EuSiO3 [P212121]
functional: PBE
volume: 14.7 Å3/atom